Formula; Symmetry; Method; Mixing energy relative to ZrCoZnIn and HfCoZnIn in the F-43m structure [meV atom⁻¹]
In3Zn3Co3Zr2Hf; Imm2, #44; r2SCAN+rVV10; -0.354